Simulation summary

crystal	symmetry	system	method	conduction band minimum below the vacuum level [eV]
K2PuCl6	C2/m	(110) surface, 17.6 Å film	HSE06	4.87